r²SCAN gives ordered Sr0.25Ca0.75S [P4/mmm] a lattice parameter a of 4.100 angstrom, a c lattice constant of 11.56 angstrom, a theoretical density of 2.870 g/cm^3, an average distance from each atom to its closest neighbor of 2.845 angstrom, a d_min(Ca–first shell) of 2.815 angstrom and a distance from Ca to its farthest first-shell neighbor of 2.943 angstrom.
r²SCAN gives Sc5GaN6 [Pmmm] an orientationally averaged effective hole mass (harmonic average) of 0.389 m_0.
r²SCAN predicts that LuFCl2 [C2/c] has a minimum optical phonon frequency ω_min at the Γ point (imaginary modes negative) of 81.23 cm^-1, an average high-frequency dielectric constant of 3.356 and a long-wavelength index of refraction (isotropic average) of 1.832.
LAK predicts that MgNbOsGa [F-43m] has a V/N of 15.9 Å3/atom.